| Compound | Space group | System | Theory | Result |
|---|---|---|---|---|
| Rb2GeBr2I2 | I4/mmm, no. 139 | (001) in-plane biaxial strain of -2% | r²SCAN | mean electron effective mass 0.17 m_e |
| AuRh7 | Fm-3m | -1.2% uniaxial strain along [110] | PBEsol | calculated band gap 0.00 eV |